With HSE06+SOC, we obtain for CuCaAs (P6_3/mmc) an intrinsic carrier concentration at 300 K of 1.6e+15 cm⁻³, an intrinsic carrier concentration at 600 K of 5.1e+17 cm⁻³ and an intrinsic carrier concentration at 900 K of 5e+18 cm⁻³. With r2SCAN, we obtain for HfCu2TeSeS (C2/m) a mean vibrational wavenumber of the Cu sublattice of 131 1/cm, a mean vibrational wavenumber of the Hf sublattice of 118 1/cm, a mean vibrational wavenumber of the Te sublattice of 124 1/cm, a mean vibrational wavenumber of the Se sublattice of 161 1/cm and a mean vibrational wavenumber of the S sublattice of 261 1/cm.